Calculated properties

Formula & Symmetry & Functional & Cell volume per atom [Å³/atom] \\
\hline
VK$_2$H$_2$F$_8$ & P2$_1$/c & r²SCAN+U & 13.7 \\
Mg14CoMnO16 & P4/mmm & r²SCAN+U & 9.4 \\
TcZrSr$_2$O$_6$ & P4/mmm & DFT-r2SCAN & 13.4 \\
Pt$_2$Sc$_7$Te$_2$ & Imm2 & DFT-r2SCAN & 22.5 \\
Al$_2$Cu$_5$Mg & P4/mmm & DFT-r2SCAN & 12.9 \\
LaNaKCl$_5$ & C2/c & r²SCAN+rVV10 & 32.0 \\
RuSnBa$_2$O$_6$ & Fm-3m & DFT-r2SCAN & 13.6 \\
IrY$_4$Te & Pnma & DFT-r2SCAN & 26.7 \\
MgNi11 & C2/m & DFT-r2SCAN & 10.9 \\
Cu$_5$Si & P4/mmm & DFT-r2SCAN & 11.7 \\
SnY$_4$N$_3$ & P6$_3$/mmc & DFT-r2SCAN & 17.6 \\
AlAg$_2$Ca$_6$ & Immm & DFT-r2SCAN & 31.1 \\
Cm$_4$BCl$_5$ & C2/m & r²SCAN+rVV10 & 25.7 \\
CrV2O5 & Cc & r²SCAN+U & 10.2 \\
Zn$_3$MgSr$_3$ & Cmcm & DFT-r2SCAN & 29.6 \\
AgK$_5$O$_2$S & P4/mmm & r²SCAN+rVV10 & 27.0 \\